{"formula": "a shorted capacitor of wurtzite AlN (0001) between Pt(111) electrodes", "case": "8 cation planes thick, fcc Pt strained to fit the film, abrupt single-domain model, with 1/3 N removed and 1/3 O added for each outermost cation at its top interface, polarized toward the top interface, at the interface that the polarization points toward", "xc": "r2SCAN+rVV10", "remark": "not checked against measurements; an electrode reconstructed", "greatest height of the film's O beyond its outermost cations [Å]": -0.80}